First-principles data

ZrTiSi2 in P21/m by DFT (r2SCAN) => mean net atomic charge of Zr from Bader analysis 1.34 e, mean net atomic charge of Ti from Bader analysis 1.25 e, mean net atomic charge of Si from Bader analysis -1.30 e
orthorhombic NiMg4 in Ibam, #72 by DFT (r2SCAN) => mean net atomic charge of Mg from Bader analysis 0.87 e, mean net atomic charge of Ni from Bader analysis -3.49 e
tetragonal PdIrLaGe2 in P4/nmm, #129 by DFT (r2SCAN) => mean net atomic charge of La from Bader analysis 1.63 e, mean net atomic charge of Ir from Bader analysis -1.28 e, mean net atomic charge of Pd from Bader analysis -0.59 e, mean net atomic charge of Ge from Bader analysis 0.12 e
triclinic C6H18CoHgN4S5Sb2 in P-1, #2 by r²SCAN+rVV10 => mean net atomic charge of N from Bader analysis -1.14 e, mean net atomic charge of H from Bader analysis 0.16 e, mean net atomic charge of Hg from Bader analysis 0.54 e, mean net atomic charge of Co from Bader analysis 1.16 e, mean net atomic charge of Sb from Bader analysis 1.18 e, mean net atomic charge of C from Bader analysis 0.32 e
KNaWF6 in P-31c by r²SCAN+U => mean net atomic charge of K from Bader analysis 0.92 e, mean net atomic charge of Na from Bader analysis 0.91 e, mean net atomic charge of W from Bader analysis 2.73 e, mean net atomic charge of F from Bader analysis -0.76 e
Y2NbC2 in C2/c by DFT (r2SCAN) => mean net atomic charge of Y from Bader analysis 1.57 e, mean net atomic charge of Nb from Bader analysis 1.01 e, mean net atomic charge of C from Bader analysis -2.07 e
monoclinic IrSc2Si3 in Cm, #8 by DFT (r2SCAN) => mean net atomic charge of Sc from Bader analysis 1.55 e, mean net atomic charge of Ir from Bader analysis -2.31 e, mean net atomic charge of Si from Bader analysis -0.26 e
monoclinic EuSr2SbO6 in P2_1/c, #14 by DFT (r2SCAN) => mean net atomic charge of Sr from Bader analysis 1.62 e, mean net atomic charge of Eu from Bader analysis 2.06 e, mean net atomic charge of Sb from Bader analysis 3.04 e, mean net atomic charge of O from Bader analysis -1.39 e
cubic PdRhMgY in F-43m, #216 by DFT (r2SCAN) => mean net atomic charge of Y from Bader analysis 1.65 e, mean net atomic charge of Mg from Bader analysis 1.55 e, mean net atomic charge of Rh from Bader analysis -1.73 e, mean net atomic charge of Pd from Bader analysis -1.47 e
Y3Cu4Zn4 in Immm by DFT (r2SCAN) => mean net atomic charge of Y from Bader analysis 1.65 e, mean net atomic charge of Cu from Bader analysis -0.90 e, mean net atomic charge of Zn from Bader analysis -0.33 e
orthorhombic AlEr2Si2 in Immm, #71 by DFT (r2SCAN) => mean net atomic charge of Er from Bader analysis 1.43 e, mean net atomic charge of Al from Bader analysis 0.81 e, mean net atomic charge of Si from Bader analysis -1.83 e
orthorhombic Pt5Ta in Cmmm, #65 by DFT (r2SCAN) => mean net atomic charge of Ta from Bader analysis 1.90 e, mean net atomic charge of Pt from Bader analysis -0.38 e
monoclinic CeLaRb2O4 in P2/m, #10 by r²SCAN+U => mean net atomic charge of Rb from Bader analysis 0.80 e, mean net atomic charge of La from Bader analysis 2.04 e, mean net atomic charge of Ce from Bader analysis 2.04 e, mean net atomic charge of O from Bader analysis -1.42 e
monoclinic Pd2KSb2 in C2/m, #12 by r²SCAN+rVV10 => mean net atomic charge of K from Bader analysis 0.76 e, mean net atomic charge of Pd from Bader analysis -0.49 e, mean net atomic charge of Sb from Bader analysis 0.11 e
La2Rh4SnP3 in P-4m2 by DFT (r2SCAN) => mean net atomic charge of La from Bader analysis 1.58 e, mean net atomic charge of Rh from Bader analysis -0.52 e, mean net atomic charge of Sn from Bader analysis 0.52 e, mean net atomic charge of P from Bader analysis -0.53 e
cubic Mg4B6O12Se in I-43m, #217 by DFT (r2SCAN) => mean net atomic charge of Mg from Bader analysis 1.74 e, mean net atomic charge of B from Bader analysis 2.45 e, mean net atomic charge of O from Bader analysis -1.67 e, mean net atomic charge of Se from Bader analysis -1.62 e
orthorhombic Al6Pd5Mg in Cmmm, #65 by DFT (r2SCAN) => mean net atomic charge of Mg from Bader analysis 1.57 e, mean net atomic charge of Pd from Bader analysis -2.13 e, mean net atomic charge of Al from Bader analysis 1.51 e
monoclinic Sn4Au2Ba3 in C2/m, #12 by DFT (r2SCAN) => mean net atomic charge of Ba from Bader analysis 1.32 e, mean net atomic charge of Au from Bader analysis -1.06 e, mean net atomic charge of Sn from Bader analysis -0.46 e
rhombohedral SnSrK2Cl6 in R3, #146 by r²SCAN+rVV10 => mean net atomic charge of K from Bader analysis 0.87 e, mean net atomic charge of Sr from Bader analysis 1.62 e, mean net atomic charge of Sn from Bader analysis 1.37 e, mean net atomic charge of Cl from Bader analysis -0.79 e
NdCrO3 in Pnma by r²SCAN+U => mean net atomic charge of Nd from Bader analysis 2.20 e, mean net atomic charge of Cr from Bader analysis 1.85 e, mean net atomic charge of O from Bader analysis -1.35 e
tetragonal RuNiScP2 in I-4m2, #119 by DFT (r2SCAN) => mean net atomic charge of Sc from Bader analysis 1.61 e, mean net atomic charge of Ni from Bader analysis 0.04 e, mean net atomic charge of Ru from Bader analysis -0.33 e, mean net atomic charge of P from Bader analysis -0.66 e
tetragonal Ir6RhCr in P4/mmm, #123 by DFT (r2SCAN) => mean net atomic charge of Cr from Bader analysis 1.14 e, mean net atomic charge of Rh from Bader analysis 0.16 e, mean net atomic charge of Ir from Bader analysis -0.22 e
monoclinic Bi2Ba6SbP in P2_1/c, #14 by r²SCAN+rVV10 => mean net atomic charge of Ba from Bader analysis 1.27 e, mean net atomic charge of Bi from Bader analysis -1.88 e, mean net atomic charge of Sb from Bader analysis -1.90 e, mean net atomic charge of P from Bader analysis -1.95 e
tetragonal InMgLa2N in P4/mmm, #123 by DFT (r2SCAN) => mean net atomic charge of La from Bader analysis 1.39 e, mean net atomic charge of Mg from Bader analysis 1.40 e, mean net atomic charge of In from Bader analysis -2.11 e, mean net atomic charge of N from Bader analysis -2.08 e
gadolinite-(Y) (FeBe2Y2Si2O10) by r²SCAN+U => mean net atomic charge of Y from Bader analysis 2.32 e, mean net atomic charge of Be from Bader analysis 1.76 e, mean net atomic charge of Fe from Bader analysis 1.45 e, mean net atomic charge of Si from Bader analysis 3.32 e, mean net atomic charge of O from Bader analysis -1.62 e
C8H14N4O in P-1 by r²SCAN+rVV10 => mean net atomic charge of C from Bader analysis 0.42 e, mean net atomic charge of H from Bader analysis 0.10 e, mean net atomic charge of O from Bader analysis -1.26 e, mean net atomic charge of N from Bader analysis -0.88 e
trigonal AuCoSb2 in P-3m1, #164 by DFT (r2SCAN) => mean net atomic charge of Co from Bader analysis -0.10 e, mean net atomic charge of Au from Bader analysis -0.51 e, mean net atomic charge of Sb from Bader analysis 0.30 e
monoclinic MnBa2I6 in P2_1/c, #14 by r²SCAN+U+rVV10 => mean net atomic charge of Ba from Bader analysis 1.52 e, mean net atomic charge of Mn from Bader analysis 1.21 e, mean net atomic charge of I from Bader analysis -0.71 e
Nb6Mo5Cu in Immm by DFT (r2SCAN) => mean net atomic charge of Nb from Bader analysis 0.63 e, mean net atomic charge of Mo from Bader analysis -0.61 e, mean net atomic charge of Cu from Bader analysis -0.72 e
monoclinic Co2CaSi4O12 in C2, #5 by r²SCAN+U => mean net atomic charge of Ca from Bader analysis 1.63 e, mean net atomic charge of Co from Bader analysis 1.84 e, mean net atomic charge of Si from Bader analysis 3.33 e, mean net atomic charge of O from Bader analysis -1.55 e
orthorhombic IrRuNiNb in Pmmm, #47 by DFT (r2SCAN) => mean net atomic charge of Nb from Bader analysis 1.46 e, mean net atomic charge of Ni from Bader analysis -0.14 e, mean net atomic charge of Ru from Bader analysis -0.36 e, mean net atomic charge of Ir from Bader analysis -0.96 e
monoclinic NbFeCa2O6 in P2_1/c, #14 by r²SCAN+U => mean net atomic charge of Ca from Bader analysis 1.61 e, mean net atomic charge of Fe from Bader analysis 1.95 e, mean net atomic charge of Nb from Bader analysis 2.84 e, mean net atomic charge of O from Bader analysis -1.33 e